First-principles data

Fe on Zn's site in zinc-blende ZnSe in F-43m (in its lowest form at each charge) was studied in DD-r²SCAN (remark: not checked against measurements), where its principal value of the isotropic elastic dipole tensor, P, for q = +1 and E_F = E_VBM (positive = expansive) equals 1.7 eV.